Simulation summary

Calculations on the bimolecular gas-phase exchange TaHCl<sub>4</sub> + AlH<sub>3</sub> → TaH<sub>2</sub>Cl<sub>3</sub> + AlH<sub>2</sub>Cl with collision-limit rate theory on CCSD(T)//ωB97X-D3(BJ) (remark: not checked against measurements; no saddle was found, and the real rate may be far lower; one step's saddle wasn't found in DFT; the pair may be trapped as a complex) yield a log10 of the upper-bound bimolecular rate constant in cm³/(molecule·s) at 100 °C (high-pressure limit) of -9.4, a log10 of the upper-bound bimolecular rate constant in cm³/(molecule·s) at 200 °C (high-pressure limit) of -9.3, a log10 of the upper-bound bimolecular rate constant in cm³/(molecule·s) at 300 °C (high-pressure limit) of -9.3 and a log10 of the upper-bound bimolecular rate constant in cm³/(molecule·s) at 400 °C (high-pressure limit) of -9.3.
With collision-limit rate theory on ωB97M-V//ωB97X-D3(BJ), we obtain for the gas-phase protolysis Nb(OH)3F2 + H2O → Nb(OH)4F + HF (remark: this method missed its lab check on rates; no saddle was found, and the real rate may be far lower) a log10 of the upper-bound bimolecular rate constant in cm³/(molecule·s) at 100 °C (high-pressure limit) of -15.3, a log10 of the upper-bound bimolecular rate constant in cm³/(molecule·s) at 200 °C (high-pressure limit) of -14.1, a log10 of the upper-bound bimolecular rate constant in cm³/(molecule·s) at 300 °C (high-pressure limit) of -13.3 and a log10 of the upper-bound bimolecular rate constant in cm³/(molecule·s) at 400 °C (high-pressure limit) of -12.7.
With collision theory for hard spheres 5 Å across, we obtain for the gas-phase oxidative addition Rh(C<sub>2</sub>H<sub>4</sub>)(acac) + GeH<sub>4</sub> → RhH(C<sub>2</sub>H<sub>4</sub>)(GeH<sub>3</sub>)(acac), acac = pentane-2,4-dionate (acac: acetylacetonate) (remark: not checked against measurements; no saddle was found, and the real rate may be far lower; may be far slower at low pressure) a log10 of the upper-bound bimolecular rate constant in cm³/(molecule·s) at 100 °C (high-pressure limit) of -9.5, a log10 of the upper-bound bimolecular rate constant in cm³/(molecule·s) at 200 °C (high-pressure limit) of -9.5, a log10 of the upper-bound bimolecular rate constant in cm³/(molecule·s) at 300 °C (high-pressure limit) of -9.4 and a log10 of the upper-bound bimolecular rate constant in cm³/(molecule·s) at 400 °C (high-pressure limit) of -9.4.
Calculations on the bimolecular gas-phase exchange Ti(CH<sub>3</sub>)Cl<sub>3</sub> + AlI<sub>3</sub> → Ti(CH<sub>3</sub>)Cl<sub>2</sub>I + AlClI<sub>2</sub> with collision-limit rate theory on PBE0-D3(BJ)//ωB97X-D3(BJ) (remark: not checked against measurements; no saddle was found, and the real rate may be far lower) yield a log10 of the upper-bound bimolecular rate constant in cm³/(molecule·s) at 100 °C (high-pressure limit) of -9.9, a log10 of the upper-bound bimolecular rate constant in cm³/(molecule·s) at 200 °C (high-pressure limit) of -9.8, a log10 of the upper-bound bimolecular rate constant in cm³/(molecule·s) at 300 °C (high-pressure limit) of -9.7 and a log10 of the upper-bound bimolecular rate constant in cm³/(molecule·s) at 400 °C (high-pressure limit) of -9.7.
Calculations on the homogeneous gas-phase protolytic reaction between Zr(OH)<sub>2</sub>F<sub>2</sub> and H<sub>2</sub>O producing Zr(OH)<sub>3</sub>F and HF with collision-limit rate theory on ωB97M-V//ωB97X-D3(BJ) (remark: this method missed its lab check on rates; no saddle was found, and the real rate may be far lower) yield a log10 of the upper-bound bimolecular rate constant in cm³/(molecule·s) at 100 °C (high-pressure limit) of -16.3, a log10 of the upper-bound bimolecular rate constant in cm³/(molecule·s) at 200 °C (high-pressure limit) of -14.7, a log10 of the upper-bound bimolecular rate constant in cm³/(molecule·s) at 300 °C (high-pressure limit) of -13.6 and a log10 of the upper-bound bimolecular rate constant in cm³/(molecule·s) at 400 °C (high-pressure limit) of -12.9.
Calculations on the bimolecular gas-phase exchange TiHI<sub>3</sub> + AlH<sub>3</sub> → TiH<sub>2</sub>I<sub>2</sub> + AlH<sub>2</sub>I with collision-limit rate theory on PW6B95-D3(BJ)//ωB97X-D3(BJ) (remark: not checked against measurements; no saddle was found, and the real rate may be far lower; the pair may be trapped as a complex) yield a log10 of the upper-bound bimolecular rate constant in cm³/(molecule·s) at 100 °C (high-pressure limit) of -14.3, a log10 of the upper-bound bimolecular rate constant in cm³/(molecule·s) at 200 °C (high-pressure limit) of -12.8, a log10 of the upper-bound bimolecular rate constant in cm³/(molecule·s) at 300 °C (high-pressure limit) of -11.9 and a log10 of the upper-bound bimolecular rate constant in cm³/(molecule·s) at 400 °C (high-pressure limit) of -11.2.
With collision-limit rate theory on PW6B95-D3(BJ)//ωB97X-D3(BJ) (ωB97X-V for some structures), we obtain for the protonolysis reaction MoCl<sub>5</sub> + CH<sub>3</sub>C(O)OH → Mo(CH<sub>3</sub>C(O)O)Cl<sub>4</sub> + HCl in the gas phase (remark: the same calculation in ωB97M-V missed its lab check on rates; no saddle was found, and the real rate may be far lower) a log10 of the upper-bound bimolecular rate constant in cm³/(molecule·s) at 100 °C (high-pressure limit) of -9.5, a log10 of the upper-bound bimolecular rate constant in cm³/(molecule·s) at 200 °C (high-pressure limit) of -9.6, a log10 of the upper-bound bimolecular rate constant in cm³/(molecule·s) at 300 °C (high-pressure limit) of -9.7 and a log10 of the upper-bound bimolecular rate constant in cm³/(molecule·s) at 400 °C (high-pressure limit) of -9.8.
With collision-limit rate theory on ωB97M-V//ωB97X-D3(BJ), we obtain for the protonolysis reaction InCl<sub>3</sub> + CH<sub>3</sub>CH(CH<sub>3</sub>)OH → In(CH<sub>3</sub>CH(CH<sub>3</sub>)O)Cl<sub>2</sub> + HCl in the gas phase (remark: this method missed its lab check on rates; no saddle was found, and the real rate may be far lower) a log10 of the upper-bound bimolecular rate constant in cm³/(molecule·s) at 100 °C (high-pressure limit) of -21.1, a log10 of the upper-bound bimolecular rate constant in cm³/(molecule·s) at 200 °C (high-pressure limit) of -18.9, a log10 of the upper-bound bimolecular rate constant in cm³/(molecule·s) at 300 °C (high-pressure limit) of -17.5 and a log10 of the upper-bound bimolecular rate constant in cm³/(molecule·s) at 400 °C (high-pressure limit) of -16.5.